Simulation summary

Calculations on Ba2PtPdGa6 (space group R-3m) with HISS yield a DOS near EF (about ±0.4 eV) of 0.189 states/eV per atom.

Calculations on a neutral Mo interstitial in MoZnInF6 (space group P312) (27-atom cell) with DD-RSH-CAM yield a calculated largest eigenvalue gap in the neighborhood of the Fermi level of 4.084 eV, a calculated HOMO-LUMO gap of 4.084 eV, a total spin magnetic moment of the cell of 13 Bohr magnetons and a maximum atom-resolved spin moment of 2.507 Bohr magnetons.

With r²SCAN, we obtain for the (100) orthorhombic Mg5In surface (space group Amm2) (4.8 Å film) an E_surf of 0.79 J/m².

Calculations on the (11-20) rhombohedral Cs4ZnAs2 surface (space group R-3m) (6.2 Å film) with HISS+SOC yield an IP of 1.96 eV.

Calculations on the point defect Cu_Zn (next to 4 S) in rhombohedral Mg2Zn2S3Se (space group R3m) (1 in 8) with r²SCAN yield a total spin magnetic moment of the cell of 1 Bohr magnetons and a maximum atom-resolved spin moment of 0.428 Bohr magnetons.

With HSE, we obtain for NaInGe2O6 (space group C2/c) a calculated largest eigenvalue gap in the neighborhood of the Fermi level of 4.393 eV and a calculated HOMO-LUMO gap of 4.393 eV.

Calculations on monoclinic Y4N2STe2 (space group C2/m) with HSE yield an a-axis length of 13.85 Å, a cell parameter along the b axis of 4.009 Å, a c-axis length of 10.39 Å, a crystal density of 5.138 g/cm3, a mean distance to the closest neighbouring atom of 2.431 Å and a conventional-cell β of 131.3 degrees.

With GGA-PBEsol, we obtain for the (010) orthorhombic Pb4SnS3Se2 surface (space group Imm2) (11.9 Å film) a calculated E_gap of 0.78 eV.

With HSE, we obtain for the (010) orthorhombic Mg2Y3Au3In surface (space group Amm2) (19.5 Å film) (remark: doubtful: it includes the strain energy of another functional's geometry) an E_surf of 1.41 J/m².

Calculations on the (100) matlockite-type BaFI surface (space group P4/nmm) (4.6 Å film) with GGA-PBEsol yield a mean distance to the closest neighbouring atom of 2.844 Å, a geometric slab thickness excluding atomic radii of 4.054 Å and a closest atom–atom distance of 2.553 Å.

With r²SCAN, we obtain for the (10-10) hexagonal Ba2SrAu6 surface (space group P6/mmm) (14.3 Å film) an E_surf of 0.72 J/m².

With mBEEF, we obtain for Pb substituting for Na (site 1 of 2) in Na2LiIrCl6 (space group R3) (1 in 8) a total spin magnetic moment of the cell of 0.997 Bohr magnetons and a maximum atom-resolved spin moment of 0.195 Bohr magnetons.